r²SCAN+rVV10+SOC gives a Pb_Ga center in rhombohedral ordered YSc0.5Ga0.5N2 (space group R3m) (substitution level 1/4) (remark: doubtful: it includes the strain energy of another functional's geometry) a substitution energy E_sub of 3.02 eV.
vdW-DF predicts that trigonal MoSiC2 (11-20) (space group P3m1) (thickness t = 4.7 Å) has a work function φ of 4.55 eV.
DFT (PBEsol) gives orthorhombic AIS (010) (thickness t = 12.3 Å) an ionization potential of 5.77 eV.
PBE0@PBE gives a neutral V_O center (4-fold site) in monoclinic LiYO2 (32 atoms per supercell) a calculated max. energy gap near E_F of 3.554 eV and a calculated electronic gap between occupied and empty levels of 2.710 eV.